P6/mmm AlB2(10-12) on Fd-3m ZnRh2O4(100), fit 2 was studied in r2SCAN+rVV10, where its shortest distance across equals 1.43 Å and its interface dipole equals -1.10 eV.

Within r2SCAN+rVV10, the YPt3 (110)/perovskite CaSnO3 (001) interface, fit 2 is found to have a shortest distance across of 2.21 Å and an interface dipole of 0.00122 eV.

Pm-3m TmIn3(110) on P21/c HfO2(11-1), fit 2 was studied in r2SCAN+rVV10, where its shortest distance across equals 2.22 Å and its interface dipole equals 0.106 eV.

Within r2SCAN+rVV10, P6322 SrTa4O11(11-20) on I41/amd CaCrO4(110) is found to have a shortest distance across of 2.04 Å.

F-43m ZnSe(110) on P63/mmc LiO(10-12), fit 3 was studied in r2SCAN+rVV10, where its shortest distance across equals 1.96 Å.

Within r2SCAN+rVV10, the FeRh (100)/XeF2 (101) interface, fit 2 is found to have a shortest distance across of 1.93 Å.

the Ag (100)/ZnAl2Te4 (100) interface, fit 2 was studied in r2SCAN+rVV10, where its shortest distance across equals 2.59 Å and its interface dipole equals -1.06 eV.

the Re (10-10)/DyCl3 (010) interface was studied in r2SCAN+rVV10, where its shortest distance across equals 2.64 Å and its interface dipole equals 0.811 eV.

the BaZrO3 (110)/Ge (100) interface, fit 3 was studied in r2SCAN+rVV10, where its shortest distance across equals 1.89 Å and its interface dipole equals -1.52 eV.

the PtCoO2 (0001)/SiGe (110) interface, fit 2 was studied in r2SCAN+rVV10, where its shortest distance across equals 2.21 Å and its interface dipole equals 0.648 eV.

the LiGa (110)/AlSb (110) interface was studied in r2SCAN+rVV10, where its shortest distance across equals 2.55 Å and its interface dipole equals 0.308 eV.

the LaZn (110)/AgInTe2 (110) interface was studied in r2SCAN+rVV10, where its shortest distance across equals 2.54 Å and its interface dipole equals -1.13 eV.

the ScB2 (11-20)/TlF (100) interface was studied in r2SCAN+rVV10, where its shortest distance across equals 1.99 Å and its interface dipole equals 0.698 eV.

Within r2SCAN+rVV10, the tetragonal BaTiO3 (110)/BaAu2P4 (001) interface is found to have a shortest distance across of 1.59 Å.

the NbPd3 (112)/ScAlN2 (010) [wurtzite (10-10)] interface was studied in r2SCAN+rVV10, where its shortest distance across equals 2.02 Å and its interface dipole equals 2.75 eV.

the Pd2Si (10-10)/CaPdF6 (12-32) interface was studied in r2SCAN+rVV10, where its shortest distance across equals 1.61 Å and its interface dipole equals -1.97 eV.